## tetragonal TiCr5Si2 (titanium chromium silicide) (P-4m2, no. 115)
MACE-MPA-0 (machine-learned potential) results
mean atomic volume: 12.0 Å^3/atom